First-principles data

We ran ωB97M-V/SMD//B3LYP-D4 with no outer waters on the aqueous conversion of [CoF3(H2O)3] (octahedral, singlet) to [CoF3(H2O)2] (trigonal bipyramidal, quintet) (water in the balanced reaction taken as liquid) (remark: not checked against measurements) and found that its ΔG⦵ at 25 °C is 2.4 kJ/mol.
We ran HSE06 on r²SCAN geometries on an O atom (bonded to 1 In, 1 Ga and 1 Zn; 2.72 Å from the defect) at an O vacancy holding one H (charge +1; as H on metal; the missing O was bonded to 1 In, 1 Ga and 1 Zn; nearest metals Ga at 2.0 Å, In at 2.3 Å, Zn at 2.5 Å, Ga at 2.8 Å and Ga at 3.2 Å) in non-crystalline InGaZnO₄ (remark: such values missed their lab check; a learned potential made the glass) and found that its ¹⁷O quadrupolar coupling constant C_Q is 6.42 MHz.